First-principles data

We ran r²SCAN on interstitial B segregated to the RuAl(110)/3C-SiC(111) interface with Si termination of the SiC (interfacial solute density of one atom per 1.64 nm², 13:20 surface cells in coincidence at 16.1°, SiC side strained by 0.8% and -1.3%) (remark: not checked against measurements; an idealized interface, with no sites tried inside the SiC; the host has moments that may be an artifact; a lower, rearranged form isn't counted) and found that its interstitial-solute segregation energy to the RuAl fracture surface from bulk RuAl (negative for favorable segregation) is -1.12 eV.